DFT results

Crystal & Symmetry & System & Method & Remark & Result \\
\hline
SiC & P63mc & V on Si's site at the stacking fault (4,1) on (0001), 4H polytype, Zhdanov numbers counted towards the Si face, charge +1, relative to its cubic site in the bulk on the polar fault's lower-energy side & r²SCAN (VASP) & not checked against measurements; uncertain by about 0.005 eV from the potential step across the fault & relative energy of the site with local cubic stacking 0.3 Å from the fault midplane on the cation-face side 0.085 eV; site energy E_site in cubic (ABC) stacking at a distance of 2.2 Å from the central plane of the fault in the anion-face direction 0.036 eV; site energy at 2.8 Å from the fault center toward the cation face (hexagonal stacking) 0.114 eV; site energy E_site in cubic (ABC) stacking at a distance of 4.7 Å from the central plane of the fault in the anion-face direction 0.002 eV; site energy at 10.4 Å from the fault center toward the cation face (hexagonal stacking) 0.082 eV \\
germanium & Fd-3m, cubic & Au interstitial at the (111) intrinsic stacking fault, charge q = +1, vs. its ground-state bulk site & r²SCAN (VASP) & not checked against measurements; the reference site may not be converged & E_seg (0.0 Å from the fault midplane, coordinated by 6 Ge) -0.271 eV; site energy at 1.6 Å from the fault center with 6 Ge neighbors (lower of 2 distinct values) -0.029 eV; E_site at d = 1.6 Å from the fault center (next to 6 Ge, max. of 2 distinct values) 0.034 eV; E_seg (3.2 Å from the fault midplane, coordinated by 6 Ge) -0.108 eV; E_seg (4.6 Å from the fault midplane, coordinated by 5 Ge) 0.228 eV; E_seg (4.9 Å from the fault midplane, coordinated by 6 Ge) -0.022 eV \\
gallium arsenide & F-43m, cubic & selenium on an arsenic site at a coherent twin boundary (CTB) on (111), rotational twin, +1 charge state, energy zero at its bulk site on the lower-energy side of the polar interface & HSE06 on r²SCAN geometries (VASP) & not checked against measurements; uncertain by about 0.005 eV from the potential step across the fault & site energy at 1.2 Å from the fault center toward the cation face (hexagonal stacking) -0.022 eV; site energy E_site in cubic (ABC) stacking at a distance of 2.1 Å from the central plane of the fault in the anion-face direction -0.004 eV \\